Calculated properties

We ran r2SCAN meta-GGA on tetragonal Co2Ni2Zn in I4/mmm (elements: metals) and found that its energy of the cheapest swap of two unlike atoms is 0.36 eV.

When cubic Sc6Nb2C7 in Fm-3m is calculated with r2SCANh, the volume is 13 Å³/atom.

We ran r2SCAN meta-GGA on a (111)-oriented orthorhombic PdPtIn2 surface in Cmcm and found that its surface energy is 0.9 J/m2.

When orthorhombic lutetium oxyhydroxide (LuO(OH)) in Amm2 is calculated with r2SCAN meta-GGA, the bulk modulus is 125 GPa.

We ran r2SCAN meta-GGA on a (101)-oriented tetragonal KHf2N3 surface in I4/mmm (remark: may be polar) and found that its surface energy is 1.6 J/m2.

When monoclinic InGa3N4 in Cm is calculated with r2SCAN+rVV10, the bulk modulus is 181 GPa.

We ran r2SCAN meta-GGA on monoclinic NaHfO(AsO4) in C2/c and found that its bulk modulus is 76 GPa.

We ran r2SCAN meta-GGA on a (11-23)-oriented rhombohedral Hf3O surface in R-3c and found that its work function is 3.9 eV.

When V7Te in F4132 is calculated with r2SCAN meta-GGA, the net moment is 0.0 μB/atom.

We ran r2SCAN meta-GGA on monoclinic gadolinium oxyhydroxide (GdO(OH)) in P2_1/m and found that its net moment is 0.0 μB/atom.

We ran r2SCAN meta-GGA on a neutral Se-site vacancy in monoclinic CsPdSe in P2_1/c (in the selenium-rich limit) and found that its defect formation energy is 3.5 eV.

When rhombohedral Ba2PI in R-3m is calculated with r2SCAN+rVV10, the bulk modulus is 30 GPa.